Simulation summary

| crystal | functional | shortest distance to an Rh atom at the most stable adsorption site [Å] | vertical adatom height in the most favourable adsorption site, referenced to the clean surface's outermost atom [Å] | Bader charge in the most favourable adsorption site [e] | adatom local spin magnetic moment, magnitude, by Hirshfeld analysis at the energetically most favourable site [μB] | E_hcp − E_fcc [eV] |
|---|---|---|---|---|---|---|
| isolated Ag adatom on strained Rh(111) (in-plane εxx = εyy = −3%) | DFT-PBEsol | 2.68 | 2.21 | 0.15 | 0.00 | 0.022 |